| formula | space group | functional | magnetic moment per atom [μB/atom] |
|---|---|---|---|
| niobium dioxide bromide | Ama2 | r2SCAN+rVV10 | 0.0 |